DFT results

At the HISS level, an Al vacancy near the interface of Si3N4 on polar Al0.25Ga0.75N surfaces (Al0.25Ga0.75N side of interface 1 (metal face (0001), against Si3N4), 3.2 Å deep, coordinated by 4 N) (remark: one site in one model; a broken-symmetry spin state; the same calculation in HSE06 missed its lab check) shows a trap energy E_T − E_V for the +1/0 transition, with respect to the Al0.25Ga0.75N valence band of 1.45 eV. At the DD-PBE0 on r2SCAN+rVV10 geometries level, (La, Sc) co-substituted perovskite BaTiO3 (2 La on Ba sites and 2 Sc on Ti sites per 8 formula units) (one special quasirandom structure, stress-free, monoclinic Cm) (remark: not checked against measurements) shows a computed energy gap of 3.95 eV.